Computed values

| crystal | case | theory | remark | result |
|---|---|---|---|---|
| OSG (SiCOH) with two methyl groups per three Si atoms (modeled as Si₂₇C₁₈O₄₅H₅₄) | reaction Si-O + HBr → Si-Br + H-O of one molecule with one Si-O bond, a single 1.63 Å bond, picked for its low TS energy, between the attacked Si (bound to 3 O, 1 C) and the leaving O (bound to 2 Si, bond angle 140°) | r2SCAN+rVV10 | this method missed its lab check on reaction energies; the glass is a bond-switching model | reaction energy (from the free gas and the empty glass, negative if favourable) -0.17 eV |
| AlHCl + Cl channel of gas-phase AlHCl₂ dissociation | - | B2GP-PLYP-D3(BJ)//ωB97X-D3(BJ) | not checked against measurements | bond dissociation energy at 0 K 4.99 eV |
| one Pt atom on a free-standing 1H-WSe₂ sheet with an O impurity on one Se site of the upper surface | adsorbed from above | r2SCAN+rVV10 | this method missed its lab check | height above the sheet's mid-plane 2.75 Å |
| amorphous InGaZnO4 of low density (4.75 g/cm³) | Ga atom (bonded to 4 O at 1.77 to 1.88 Å), defect-free, quenched sample 7 | LAK on r2SCAN geometries | such values missed their lab check; a learned potential made the glass | quadrupole coupling C_Q of ⁷¹Ga -22.5 MHz |
| S substituting for Al at the metastable form of the coincidence interface of RuAl(110) with O-terminated α-quartz SiO2(0001) | substitutional at the most loosely packed Al site, 1.26 nm² per solute, 10:6 supercell matching, rotation 0°, in-plane strain in SiO₂ of 1.1% and -1% | r²SCAN | not checked against measurements; an idealized interface, with no sites tried inside the SiO2; the partner has distorted; the clean interface may be only metastable; may not be fully relaxed; the host has moments that may be an artifact; the interface was relaxed in a higher electronic state | segregation energy from a substitutional site in bulk RuAl (negative if bound) -0.58 eV |
| aqueous cleavage of the Ge-O bond of Ge(GeH3)3-OGeH3 (a cluster model of germanium's native oxide) by OH⁻ | plus 3 explicit H2O, etchant conc. 1 M, proceeding associatively | ωB97M-V/C-PCM//B3LYP-D4 | this method missed its lab check; rough, as its top isn't a saddle | Gibbs energy barrier at 25 °C (largest rise from the reactants or any minimum reached first) 42.2 kJ/mol; log10 of the Eyring rate per bond in s⁻¹ (25 °C, 1 mol/L of etchant) 5.4 |
| Ge (Fd-3m) with As on 0.463% of the Ge sites (2.0×10²⁰ cm⁻³) | periodic array of neutral dopants, at the undoped r2SCAN lattice, no spin-orbit coupling, conduction band edge taken at L | TASK on r2SCAN geometries | the same calculation in HSE06 missed its lab check; the sampled k-points may miss some valleys | Fermi level above the valence band edge 0.952 eV; rise of the absorption edge 0.266 eV; optical effective mass of the electrons 0.145 m_e; unscreened plasma energy 1.39 eV |
| InF₃(011̄2) slab | reaction In* + 3 F* + 3 CH3OH(g) → In vacancy + In(OCH3)3(g) + 3 HF(g) at a top In atom (originally bonded to 6 F), in-plane supercell area: 1.17 nm2 | HSE06-D3(BJ)//r2SCAN+rVV10 | r2SCAN+rVV10 missed its lab check on which materials etch | overall reaction energy per atom removed 5.86 eV |
| CH3CNHCH adsorbed on Ir(111) | - | optB88-vdW//rev-vdW-DF2 | the same calculation in rev-vdW-DF2 missed its lab check | formation energy (against CH4(g), NH3(g) and H2(g)) 1.99 eV |
| amorphous InGaZnO_x (In/Ga/Zn molar ratio 4/1/1) | O atom (bonded to 3 In; to 3 In and 1 Zn without the defect; 2.56 Å from the defect) at an O vacancy (charge +2; the missing O was bonded to 3 In and 1 Zn; nearest metals In at 2.3 Å, In at 2.4 Å, In at 2.4 Å, Zn at 2.7 Å and Ga at 3.6 Å) | r²SCAN | not checked against measurements; a learned potential made the glass; includes a lasting rearrangement of the glass; without the cell's charged background, about 0.2 eV higher per unit of positive charge; with the core hole its sign may differ | initial-state O 1s binding-energy shift (relative to its element's mean in the defect-free film) 0.04 eV; initial-state O 1s binding-energy shift (relative to the same atom without the defect) -0.19 eV |
| amorphous InGaZnO_x (In/Ga/Zn molar ratio 1/3/6) | O atom (bonded to 2 Ga and 1 Zn; 3.10 Å from the defect) at interstitial H (charge -1; as H on metal; nearest metals Zn at 1.6 Å, Ga at 2.4 Å, Zn at 2.8 Å, Zn at 2.9 Å and Zn at 3.0 Å) | LAK on r2SCAN geometries | such values missed their lab check; a learned potential made the glass; usually not the lowest form at this charge | quadrupole coupling C_Q of ¹⁷O 5.09 MHz |
| the reaction Al(CH2CHCH2)(CH3)2* → Al(CH3)2* + CH2CHCH2* on Al/Co-terminated CoAl(110) | - | r2SCAN+rVV10//rev-vdW-DF2 | the same calculation in rev-vdW-DF2 missed its lab check; only an estimate, as no saddle converged; the slab's lower magnetic state isn't used | energy of the transition state relative to the gas-phase reactant -2.86 eV |
| clean TiN(100) | reaction [CH3S]* + MoCl5 → Cl* + [CH3S]MoCl4 at a full inhibitor layer of methanethiol (bound by MeSH → CH3S* + ½ H2; 6.2 per nm²), supercell area 1.78 nm², p_gas = 10 Pa | transition-state theory on r2SCAN+rVV10 | not checked against measurements; from a constrained structure, not a true saddle; its electronic state is in doubt; other bonds change too; the adsorbed precursor is ionized, so this holds only at about one per cell; with estimated vibrations | log10 of the net rate per site in s⁻¹, ignoring competing reactions (250 °C) 1.7; log10 of the net rate per site in s⁻¹, ignoring competing reactions (400 °C) 1.8; log10 of the net rate per site in s⁻¹, ignoring competing reactions (550 °C) 1.2 |
| monoclinic polymorph of HfO₂ (space group P21/c) | -3% biaxial strain relative to the polar phase's (011) plane, lowest-energy orientation for this phase | PBEsol | not checked against measurements | shortest edge of the pseudocubic cell 5.071 Å; middle edge of the pseudocubic cell 5.136 Å; longest edge of the pseudocubic cell 5.367 Å |
| the product complex of the gas-phase reaction CoCp2 + SiH(NH2)3 → CoHCp + Si(NH2)3(cyclo[CHCHCHCHCH]) | doublet; second reactant: a molecular model of a hydride on nitride; surface modeled: silicon nitride | ωB97X-D3(BJ) | - | entropy at 298 K and 1 bar relative to the separated reactants -161.0 J/(mol K); Co-N distance (additional bond between the two reactants) 1.99 Å; Co-N Mayer bond order (additional bond between the two reactants) 0.48; total Hirshfeld charge on the first reactant's atoms -0.17 e; net spin population on the first reactant's atoms 1.02 |
| single Mo adatom on Mn-substituted Co(0001) (Mn in 1/4 of the top layer) | - | transition-state theory on RPBE | not checked against measurements; the added element's arrangement is assumed | rate per path of hopping in the easiest direction (25 °C) 2800 s⁻¹; rate per path of hopping in the easiest direction (100 °C) 200000 s⁻¹; rate per path of hopping in the easiest direction (250 °C) 2.6e+07 s⁻¹; rate per path of hopping in the easiest direction (400 °C) 3.8e+08 s⁻¹ |